Calculated properties

hexagonal Ti3SiN2 (P6_3/mmc, No. 194) / DFT (r2SCAN) / EFG tensor eigenvalue Vzz for Si: -8.14 ×10²¹ V/m² / η of the EFG at Si: 0.00 / EFG tensor eigenvalue Vzz for N: -0.14 ×10²¹ V/m² / η of the EFG at N: 0.00 / abs(CQ) for N: 0.067 MHz / highest nuclear quadrupole resonance frequency of nitrogen: 0.050 MHz
Zn5Al4 (I4/mmm) / DFT (r2SCAN) / EFG tensor eigenvalue Vzz for Al: 0.21 ×10²¹ V/m² / η of the EFG at Al: 0.13 / abs(CQ) for Al: 0.727 MHz / highest nuclear quadrupole resonance frequency of aluminum: 0.217 MHz